Computed values

## the reaction Al(CH3)2ClF* → Al(CH3)2Cl* + F* on Al-terminated Al3Ti(110)
optB88-vdW//rev-vdW-DF2 results
remark: the same calculation in rev-vdW-DF2 missed its lab check
reaction barrier measured from the adsorbed reactant: 1.10 eV

## CH₃NH* → CH₃N* + H* on Mo(321)
rev-vdW-DF2 results
remark: this method missed its lab check
reaction barrier measured from the adsorbed reactant: 0.93 eV

## the reaction HI* → H* + I* on W(110)
RPBE//rev-vdW-DF2 results
remark: the saddle is mainly another motion than the bond's breaking
reaction barrier measured from the adsorbed reactant: 0.05 eV
saddle-point energy with respect to the gaseous reactant: -0.21 eV

## the reaction chain-C6* → CCCCC* + C* on Rh(111), chain-C6: a chain of bare carbon atoms
rev-vdW-DF2 results
remark: this method missed its lab check
reaction barrier measured from the adsorbed reactant: 1.20 eV

## the reaction cyclo[CH(SiH3)CHCHCHCH]* → cyclo[CH(SiH2)CHCHCHCH]* + H* on Si-terminated Mo3Si(110)
r²SCAN+rVV10//rev-vdW-DF2 results
remark: the same calculation in rev-vdW-DF2 missed its lab check; the top lies below the separated reactants or products
reaction barrier measured from the adsorbed reactant: 0.14 eV
saddle-point energy with respect to the gaseous reactant: -2.02 eV

## SiCl₃* → SiCl₂* + Cl* on the Mo/Si-terminated (110) surface of tetragonal MoSi₂
RPBE//rev-vdW-DF2 results
remark: the top lies below the separated reactants or products
reaction barrier measured from the adsorbed reactant: -0.10 eV

## Rh(CH₂CHCH)(CO)₂* dissociation into Rh(CO)₂* and CH₂CHCH* on the Al/Rh-terminated RhAl(110) surface
rev-vdW-DF2 results
remark: this method missed its lab check; the saddle has no imaginary mode on a rigid slab
reaction barrier measured from the adsorbed reactant: 0.45 eV

## BHF* → BF* + H* on Ir(211)
rev-vdW-DF2 results
remark: this method missed its lab check; the saddle is mainly another motion than the bond's breaking
reaction barrier measured from the adsorbed reactant: 0.03 eV

## H₂O* → OH* + H* on acac-precovered Ru(101̄5) (1.8 acac/nm²), 1.69 nm² cell, acac: acetylacetonate
r²SCAN+rVV10//rev-vdW-DF2 results
remark: the same calculation in rev-vdW-DF2 missed its lab check on clean surfaces' barriers; the barrier may be far too high, as the path may not begin at the reactant's lowest pose
reaction barrier measured from the adsorbed reactant: 1.23 eV
activation energy of the reverse reaction from the separately adsorbed products: 1.78 eV

## reaction chain-C6* → CCCC* + C2* on Ni-terminated δ-Ni2Si(100) (axes b < a < c), chain-C6: a chain of bare carbon atoms
rev-vdW-DF2 results
remark: this method missed its lab check
reaction barrier measured from the adsorbed reactant: 1.44 eV

## SiBr₂Cl₂(a) → SiBr₂Cl(a) + Cl(a) on the Si-terminated (101̄2) face of NbSi₂
optB88-vdW//rev-vdW-DF2 results
remark: the same calculation in rev-vdW-DF2 missed its lab check; a lower path, on which other bonds change too, may exist
reaction barrier measured from the adsorbed reactant: 0.42 eV
saddle-point energy with respect to the gaseous reactant: -0.16 eV

## elementary step CH₃CHCH* → CH₃CCH* + H* at the Al/Co-terminated (110) surface of CoAl
rev-vdW-DF2 results
remark: this method missed its lab check
reaction barrier measured from the adsorbed reactant: 0.55 eV

## elementary step NH₂CH₂CH₂N* → NHCH₂CH₂N* + H* at the Al/Ni-terminated (110) surface of NiAl
optB88-vdW//rev-vdW-DF2 results
remark: the same calculation in rev-vdW-DF2 missed its lab check
reaction barrier measured from the adsorbed reactant: 1.07 eV

## Ir(PF₃)₂* dissociation into Ir(PF₃)* and PF₃* on the Al/Ir-terminated IrAl(110) surface
rev-vdW-DF2 results
remark: this method missed its lab check; an earlier saddle may be higher
reaction barrier measured from the adsorbed reactant: 1.24 eV

## cyclo[CH₂CH₂CH₂CH₂CH]* → cyclo[CH₂CH₂CH₂CHCH]* + H* on Si-terminated C54-TiSi₂(111)
RPBE//rev-vdW-DF2 results
reaction barrier measured from the adsorbed reactant: 1.31 eV

## the reaction H2O2* → OOH* + H* on Cu(111)
optB88-vdW//rev-vdW-DF2 results
remark: the same calculation in rev-vdW-DF2 missed its lab check; a lower path, on which other bonds change too, may exist
reaction barrier measured from the adsorbed reactant: 0.88 eV
saddle-point energy with respect to the gaseous reactant: 0.46 eV

## reaction Hf(cyclo[CCHCHCHCH])* → Hf* + cyclo[CCHCHCHCH]* on Si-terminated HfSi(210) (axes b < c < a)
rev-vdW-DF2 results
remark: this method missed its lab check
reaction barrier measured from the adsorbed reactant: 2.68 eV

## CH₂OH* dissociation into CH₂* and OH* on the Co/Si-terminated CoSi(100) surface
RPBE//rev-vdW-DF2 results
reaction barrier measured from the adsorbed reactant: 0.18 eV

## AlH₂(CH₃)* → AlH₂* + CH₃* on the Al-terminated γ-TiAl (110) surface
RPBE//rev-vdW-DF2 results
reaction barrier measured from the adsorbed reactant: 0.90 eV
saddle-point energy with respect to the gaseous reactant: -0.60 eV

## reaction Ta((CH3)3CNH)(NH3)* → Ta((CH3)3CN)(NH3)* + H* on N-terminated ε-TaN(10-11)
r²SCAN+rVV10//rev-vdW-DF2 results
remark: the same calculation in rev-vdW-DF2 missed its lab check; the barrier may be too low, as DFT didn't follow the whole path
reaction barrier measured from the adsorbed reactant: 0.82 eV

## the reaction OH* → H* + O* on Pt(111)
r²SCAN+rVV10//rev-vdW-DF2 results
remark: the same calculation in rev-vdW-DF2 missed its lab check
reaction barrier measured from the adsorbed reactant: 1.06 eV

## CoH(PF₃)₃(ads) → CoH(PF₃)₂(ads) + PF₃(ads) on CoSi₂(111) with Si termination
r²SCAN+rVV10//rev-vdW-DF2 results
remark: the same calculation in rev-vdW-DF2 missed its lab check
reaction barrier measured from the adsorbed reactant: 1.03 eV

## nitrogen loss from adsorbed NHN (NHN* → NH* + N*) on the Hf/N-terminated HfN(100) slab
RPBE//rev-vdW-DF2 results
remark: the program warned about an electronic state; only an estimate, as no saddle converged
reaction barrier measured from the adsorbed reactant: 1.23 eV

## SiCl₃F(a) → SiCl₃(a) + F(a) on the Si-terminated (110) face of Mo₅Si₃
r²SCAN+rVV10//rev-vdW-DF2 results
remark: the same calculation in rev-vdW-DF2 missed its lab check
reaction barrier measured from the adsorbed reactant: 0.91 eV
saddle-point energy with respect to the gaseous reactant: 0.50 eV